MgHgSn2As3P (P1, #1), +0.75% biaxial strain in the (001) plane by LDA => energy difference ΔE with respect to the unstrained lattice 0.658 meV/atom, avg. in-plane stress (+ = tension) 0.535 GPa
BaSc2Mg (Fm-3m, #225) by PBEsol => lowest zone-centre optic mode frequency (negative when imaginary) 96.67 cm-1
MoBr6 (R-3, #148) by sX-LDA => computed band gap 0.50 eV
Ca6SeTe3S2 (C2, #5) by PBEsol => atomic volume 27.2 A^3/atom
Hg3Zn2S5 (R3m, #160) by HISS+SOC => computed band gap 1.39 eV
CaYS2 (P63/mmc) by PBEsol => computed band gap 0.00 eV
ScAl4As5 (I-4) by r2SCAN => enthalpy of formation -0.69 eV per atom
Na2AgAuS2 (P-6m2, #187) by PBEsol => lowest zone-centre optic mode frequency (negative when imaginary) 40.38 cm-1
W7Ir (C2/m, #12) by HISS => computed band gap 0.00 eV
Mg2SeI2 (P-3m1, #164) by rev-vdW-DF2 => lowest zone-centre optic mode frequency (negative when imaginary) 47.04 cm-1, direction-averaged lattice contribution to the thermal conductivity at 300 K 2.264 W/m·K, phonon thermal conductivity perpendicular to the c-axis at 300 K 3.084 W/m·K, average lattice thermal conductivity of the isotopically pure crystal at 300 K 2.270 W/m·K
Ba2LuWO6 (C2/m, #12) by r2SCAN => electronic DOS in a window of about ±0.2 eV centered on the Fermi energy 0.305 states/eV per atom
alpha-FeSi2, +2% uniaxial strain along [001] by r2SCAN => lattice constant a 2.668 Å, lattice parameter c 5.210 Å, mass per unit volume 5.015 g/cc, average distance from each atom to its closest neighbor 2.359 Å, shortest Fe–neighbor distance in the first coordination shell 2.359 Å, longest Fe–neighbour distance in the first coordination sphere 2.359 Å [expt.: unstrained FeSi2 (tetragonal, P4/mmm): a = 2.68, c = 5.18 Å, density 4.74 g/cm³ (298 K)]
Sc2HfRh2 (P-3m1, #164) by r2SCAN => atomic volume 19.7 A^3/atom
Mg3Ru (P63/mmc, #194) by SOGGA => enthalpy of formation 0.11 eV per atom
CaNiCu2 (R3m, #160) by HSE06 => elastic stiffness coefficient c13 21.59 GPa, elastic stiffness coefficient c33 89.84 GPa, elastic stiffness coefficient c44 13.37 GPa, Poisson's ratio (Voigt–Reuss–Hill average) 0.309, polycrystalline longitudinal elastic wave velocity vl 4.315 km s⁻¹, transverse acoustic velocity vT in polycrystalline form 2.268 km s⁻¹
MgRuCuSi (F-43m, #216) by AM05 => atomic volume 12.9 A^3/atom